Calculated properties

aluminum phosphate in P-4n2, No. 118 / derived from the RPA on the volume (on r2SCAN's orbitals) / density by the RPA 2.06 g/cm³; vs measured: AlPO4 (rhombohedral): density 2.56 g/cm³ (298 K)
SrTh₂H₆ (strontium thorium hydride) in P-3m1, No. 164 / derived from the RPA on the volume (on r2SCAN's orbitals) / density by the RPA 7.33 g/cm³